Calculated properties

tetragonal AgRu$_{2}$ in I4/mcm by DFT-LDA → DOS near E$_{F}$ (about ±0.2 eV) 1.183 states/eV per atom
CdZn3O4 in R3m by HSE → ΔH$_{f}$ -1.37 eV/atom